{"compound": "Ru3Rh", "space_group": "Pm-3m, #221", "method": "PBE", "volume [Å^3/atom]": 14.0}
{"compound": "Fe2GeSi (100)", "space_group": "P21, #4", "system": "4.6 Å film", "method": "PBE", "magnetic moment per atom [Bohr magnetons per atom]": 0.94}
{"compound": "In2Ga2AlAs5 (100)", "space_group": "Imm2, #44", "system": "4.1 Å film", "method": "PET-OMAD-S (machine-learned potential)", "surface energy γ [J m⁻²]": 0.53}
{"compound": "BiSbSe2Te", "system": "phosphorus atom occupying a tellurium lattice site (PTe) in a sheet, 1 in 7", "method": "PBEsol", "remark": "doubtful", "total spin magnetic moment of the cell [Bohr magnetons]": 0.388, "maximum local spin moment [Bohr magnetons]": 0.026}
{"compound": "α-zirconium", "space_group": "P63/mmc, #194", "system": "substitutional hafnium (HfZr), 2.78% Hf", "method": "PBE", "average DOS within approximately ±0.4 eV of the Fermi level [states/eV per atom]": 1.116}
{"compound": "α-ThSi2-type lanthanum disilicide", "method": "PBE", "average DOS within approximately ±0.2 eV of the Fermi level [states/eV per atom]": 0.471}
{"compound": "HfZrO4", "space_group": "Pmmn", "system": "(100) surface, 5.4 Å film", "method": "PBE", "valence band maximum below the vacuum level [eV]": 4.79}
{"compound": "NbSiC2", "space_group": "P3m1", "system": "P substituting for C (next to 3 Si), 1 in 16", "method": "r²SCAN", "average DOS within approximately ±0.4 eV of the Fermi level [states/eV per atom]": 0.263}